Within HSE06 (relaxed in HSE06), O-site N in amorphous In-Zn mixed oxide ([In]:[Zn] = 2:1) (at the oxygen site with four indium nearest neighbours at 2.05, 2.10, 2.20 and 2.34 Å prior to defect formation) (remark: a learned potential made the glass; not checked against measurements, and a related check on crystals missed; one site in one model) is found to have an effective correlation energy U of -0.40 eV.
Within PBE0-D3(BJ)//ωB97X-D3(BJ), the gas-phase dissociative electron attachment e⁻ + NEt → H2CN⁻ + CH3 (parent molecule: ethylnitrene) (remark: not checked against measurements) is found to have a thermochemical threshold energy at 0 K of 0.67 eV.
A platinum substitutional on aluminum (PtAl) in aluminium nitride (AlN) (uncharged, 3 unpaired e⁻) was studied in PBEsol (partly with r2SCAN force constants) + T-matrix (remark: not checked against measurements; leaves out scattering by the defect's spin or reorientation), where its resonant phonon-scattering frequency equals 2.0 THz.
GaN:Sn (P63mc, [Sn] = 2.7×10²¹ cm⁻³, 6.25% of Ga sites) (neutral dopants arranged periodically, fixed undoped r2SCAN cell, without spin-orbit interaction) was studied in TASK on r2SCAN geometries (remark: not checked against measurements; the Fermi level is uncertain), where its Fermi level above the conduction band edge equals 1.699 eV.
The removal of one surface atom as H2O(g) on initially bare α-Al2O3(0001), after adsorbing 5.1 HF per nm² (1.37 nm² cell) was studied in RPBE//r2SCAN+rVV10 (remark: not checked against measurements; a rebuilt layer, which a real surface needn't reach; an upper bound), where its removal energy (at the easiest site found, with any ligands taken from the surface) equals 1.62 eV.
A silicon substitutional on tin (SiSn) in rutile tin(IV) oxide (uncharged defects, mean over crystal directions) was studied in HSE06 (partly with r2SCAN force constants) + T-matrix and Boltzmann transport (remark: the same calculation in r2SCAN missed its lab check), where its lattice thermal conductivity at 300 K (1e17 defects/cm³) equals 47.7 W/(m K), its lattice thermal conductivity at 300 K (1e18 defects/cm³) equals 47.6 W/(m K), its lattice thermal conductivity at 300 K (1e19 defects/cm³) equals 46.5 W/(m K), its lattice thermal conductivity at 300 K (1e20 defects/cm³) equals 39.0 W/(m K) and its lattice thermal conductivity at 300 K (1e21 defects/cm³) equals 20.7 W/(m K).
Within HSE06//r2SCAN+rVV10, H-passivated Si(110) slab, one H per top Si atom, with 4.8 HF per square nanometre adsorbed on it (1.25 nm² surface cell) (remark: a rebuilt layer, which a real surface needn't reach; r2SCAN+rVV10 missed its lab check on level shifts) is found to have a highest occupied level of the slab's upper half (relative to vacuum) of -6.34 eV and a lowest unoccupied level of the slab's upper half (relative to vacuum) of -3.99 eV.
the H + Nb system (two neutral atoms in free space) (lowest electronic state found, relative to the separated-atom limit) was studied in scalar-relativistic MP2 (remark: not checked against measurements), where its interaction energy (0.25 Å apart) equals 542.1 eV, its interaction energy (0.3 Å apart) equals 375.5 eV, its interaction energy (0.35 Å apart) equals 271.5 eV, its interaction energy (0.4 Å apart) equals 200.3 eV, its interaction energy (0.45 Å apart) equals 149.0 eV and its interaction energy (0.5 Å apart) equals 111.5 eV.
C_i in the Mo(110)/a-SiO2/Mo(110) stack with 1.8 excess O per nm² (8.9×10¹³ defects/cm² in the electrode's outermost atomic layer at interface 1) was studied in DFT-HSE06 (remark: one site in one model; includes a wider rearrangement of the stack; only its sign was checked against measurements), where its shift of the electron barrier (positive if the effective work function rises) equals -0.10 eV.
An O atom (bonded to 2 In and 2 Zn; 3.27 Å from the defect) at interstitial H (charge -1; as H on metal; nearest metals In at 1.9 Å, Zn at 1.9 Å, Zn at 3.0 Å, In at 3.1 Å and In at 3.3 Å) in amorphous oxide with a metal composition of In:Ga:Zn = 5:1:6 was studied in DFT-r2SCAN (remark: such values missed their lab check; a learned potential made the glass; usually not the lowest form at this charge), where its quadrupole coupling C_Q of ¹⁷O equals 2.50 MHz and its field-gradient asymmetry η equals 0.40.
Within optB88-vdW//rev-vdW-DF2, the reaction CH2CHCH2* + O* → CH2CHCH* + OH* on Ir(111) (remark: the same calculation in rev-vdW-DF2 missed its lab check; a lower path, on which other bonds change too, may exist) is found to have an activation barrier from the separately adsorbed reactants of 1.42 eV.
one Sb atom on substrate-free graphene with a V6 hole (one C6 ring removed) and one H attached to each of its 6 rim atoms was studied in RPBE on r2SCAN+rVV10 geometries (remark: not checked against measurements; assumes that the spin changes freely), where its barrier to pass through the sheet from where it lands equals 1.55 eV.
the dissociation of adsorbed CH3C(CH2)C(CH3)CH2O into adsorbed CH3C(CH2)C(CH3)CHO and H on Ru(10-15) was studied in optB88-vdW//rev-vdW-DF2 (remark: the same calculation in rev-vdW-DF2 missed its lab check), where its activation barrier from the adsorbed reactant equals 0.82 eV.
the asymmetric 27.8° grain boundary (2 -8 7)/(-10 4 1) (Σ13) in fluorite PtAl2 was studied in PBEsol + Landauer transport (remark: the same calculation in r2SCAN missed its lab check on pure metals' clean boundaries; may depend on the cell's size; may not be converged), where its specific resistance equals 0.934 fΩ m², its mean electron reflection probability (incident from the (2 -8 7) grain) equals 45.5 %, its mean electron reflection probability (incident from the (-10 4 1) grain) equals 46.3 % and its Landauer conductance per area equals 0.4914 ×10¹⁵ S/m².
Within r2SCAN with half a core hole, an O atom (neighbours Ga at 1.81 Å (which has 4 O), Zn at 2.01 Å (4 O), In at 2.17 Å (6 O)) in amorphous oxide with a metal composition of In:Ga:Zn = 1:3:2 (pristine structure from quench run 1, 1 eV line broadening, absolute energy scale set by the measured peak of ZnO) (remark: not checked against measurements; a learned potential made the glass) is found to have a peak cross-section of the O K-edge absorption (1st of 3 peaks) of 1.00 Mb, a peak cross-section of the O K-edge absorption (2nd of 3 peaks) of 0.70 Mb and a peak cross-section of the O K-edge absorption (3rd of 3 peaks) of 1.01 Mb.
the aqueous half-reaction [Sn(HPO4)(OH)4(H2O)]²⁻ + 2 H⁺ + 2 e⁻ ⇌ [Sn(HPO4)(OH)2]²⁻ + 3 H2O (ligand, in any protonation state: phosphate) was studied in ωB97M-V/SMD//B3LYP-D4 with no outer waters (remark: this method missed its lab check; the method's mean absolute error on like measurements is 0.49 V), where its standard reduction potential vs SHE equals 0.17 V.